First-principles data

PBEsol gives Zr2Te (C2/m) a DOS within ~0.4 eV of EF of 0.865 states/eV per atom.
PBEsol predicts that the (010) surface of Ag2SnSe3 (Imm2) (12.6 Å film) has an electron work function of 4.97 eV.
MACE-MPA-0 (machine-learned potential) gives Ge1 Ni1 Si1 Y6 (P-6) an atomic volume of 24.8 Å3/atom.
PBEsol predicts that Fe4 Si2 Zr1 (100) (P42/mnm) (10.3 Å film) has an electron work function of 4.72 eV.
HSE06 gives Ba3SrAg (Pm-3m) (remark: doubtful: it includes the strain energy of another functional's geometry) an enthalpy of formation of -0.07 eV atom⁻¹.
EV93 predicts that the (010) surface of Cu4ZnAl (C2/m) (3.5 Å film) (remark: doubtful) has a DOS within ~0.2 eV of EF of 0.519 states/eV per atom.
PBEsol predicts that Fe5 Ga1 Ni6 (C2/m) has an enthalpy of formation of -0.11 eV atom⁻¹.
PBEsol predicts that the (110) surface of B2 ErZn (Pm-3m) (7.4 Å film) has an E_surf of 1.11 J/m^2.